Q: What does HSE06 hybrid DFT give for Ga1 Li2 Se4 Tl1 (I-4)?
A: The computed widest gap near the Fermi level is 2.205 eV and the computed gap between filled and empty levels is 2.205 eV.

Task: estimate the HSE12s result for neutral interstitial Cl ($\mathrm{Cl_{i}}$) in Be1 Cl3 Rb1 (C2/m) (supercell of 30 atoms).
Answer: computed widest gap near the Fermi level 4.364 eV, computed gap between filled and empty levels 2.394 eV, net spin moment of the cell 1 μB and largest spin moment on one atom 0.388 μB

Task: estimate the SevenNet-l3i5 (machine-learned potential) result for neutral interstitial Sn ($\mathrm{Sn_{i}}$) in S8 Sn2 Ta1 Zr1 (P2/m) (24-atom supercell, referenced to the pure elements) (remark: doubtful: it includes the strain energy of another functional's geometry).
Answer: formation energy 1.3 eV

Q: What does HSE06 hybrid DFT give for a neutral vacancy on the S sublattice (VS) (site 4 of 6) in Cd7 S6 Se1 (R3m) (supercell of 42 atoms)?
A: The computed widest gap near the Fermi level is 1.841 eV and the computed gap between filled and empty levels is 1.841 eV.

Task: estimate the DFT (PBEsol) result for the (100) surface of PtAgCu2 (I4/mmm) (4.0 Å film).
Answer: density of states within about 0.2 eV of the Fermi level 0.411 states/eV per atom

Q: What does r2SCAN meta-GGA give for the (100) N1 V8 surface (P4$_2$/mnm) (4.3 Å thick film)?
A: The surface energy is 3.0 J/m2.

Q: What does MS-B86bl give for Mo substituting for Pd in L12 PdCu3 (Pm-3m) (1 in 8)?
A: The density of states within about 0.4 eV of the Fermi level is 0.511 states/eV per atom.

Task: estimate the r2SCAN meta-GGA result for the (10-11) Au1 In8 Pd6 surface (R-3) (12.5 Å thick film).
Answer: density of states within about 0.2 eV of the Fermi level 0.451 states/eV per atom

Task: estimate the HSE12s result for the (10-10) Al6 Sc2 Y1 surface (P6/mmm) (20.1 Å thick film).
Answer: computed band gap 0.0 eV

Task: estimate the DFT (PBEsol) result for Co1 Pd2 Pt1 Se6 (R-3).
Answer: volume 19 Å³/atom

Task: estimate the r2SCAN meta-GGA result for the (001) Al3 Ga2 Zr1 surface (C2/c) (15.6 Å thick film).
Answer: surface energy 0.8 J/m2

Task: estimate the DFT (PBEsol) result for the (010) surface of WSb2S (C2/m) (7.9 Å film).
Answer: density of states within about 0.2 eV of the Fermi level 0.526 states/eV per atom

Task: estimate the DFT-LDA result for a neutral Zn-on-In antisite in Ti9ZnIn2 (P4/mmm) (24-atom cell, from the pure elements) (remark: doubtful: it includes the strain energy of another functional's geometry).
Answer: formation energy 0.6 eV

Q: What does HSEsol+SOC give for the (100) Bi1 O3 Sc1 surface (P2$_1$/c) (13.0 Å thick film)?
A: The electron affinity is 2.7 eV.

Q: What does r²SCAN+rVV10 give for the (11-20) Ga1 I1 O6 Pb1 surface (P312) (5.2 Å thick film)?
A: The ionization energy is 6.7 eV.

Q: What does r2SCAN meta-GGA give for the (001) Cu4 P2 Y1 surface (P4$_2$/mnm) (7.5 Å thick film)?
A: The density of states within about 0.2 eV of the Fermi level is 0.272 states/eV per atom.

Task: estimate the evGW0@r²SCAN result for Au on the Ag site (AuAg) in Ag2 Hg1 S2 Se2 Sn1 (C2) (25% Au-doped).
Answer: computed widest gap near the Fermi level 1.119 eV and computed gap between filled and empty levels 1.119 eV

Task: estimate the AM05 result for a substitutional Ta impurity (TaGe) in Ge (P-3m1) (1 in every 36 substituted) (remark: doubtful).
Answer: net spin moment of the cell 0.482 μB and largest spin moment on one atom 0.267 μB

Task: estimate the r2SCAN meta-GGA result for L12 Pt3Sn (Pm-3m).
Answer: lattice constant a 4.030 Å
Experimentally, it has a = 4 Å (L1_2).

Task: estimate the DD-RSH-CAM result for Al1 Ga3 N1 P3 (Pmm2).
Answer: computed widest gap near the Fermi level 1.564 eV and computed gap between filled and empty levels 1.564 eV

Q: What does DFT (PBEsol) give for P on the Ge site (PGe) (site 4 of 5) in Ge9 Sn1 (Cm) (1 in every 27 substituted)?
A: The lattice constant a is 7.058 Å, the lattice constant b is 20.37 Å, the lattice constant c is 4.093 Å, the mean distance from the doped site to its 4 nearest neighbours is 2.433 Å and the change in volume per atom is 0.161 %.

Task: estimate the r2SCAN meta-GGA result for the (100) Ga1 Hf1 Ti1 Zn1 surface (I-4m2) (4.1 Å thick film).
Answer: density of states within about 0.2 eV of the Fermi level 1.835 states/eV per atom

Task: estimate the DD-RSH-CAM result for Cr on the Cd site (CrCd) in wurtz-stannite Cu$_2$CdSiS$_4$ (1 in every 4 substituted).
Answer: computed widest gap near the Fermi level 2.843 eV, computed gap between filled and empty levels 2.843 eV, net spin moment of the cell 4 μB and largest spin moment on one atom 3.610 μB
In the lab, undoped Cu2CdSiS4 (wurtz-stannite, Pmn21) shows a band gap of 2.45 eV (300 K, indirect).

Task: estimate the HISS result for a neutral vacancy on the Ca sublattice (VCa) (11-fold site) in Ca3 Ga4 Mg2 (C2/m) (supercell of 27 atoms).
Answer: density of states within about 0.4 eV of the Fermi level 0.334 states/eV per atom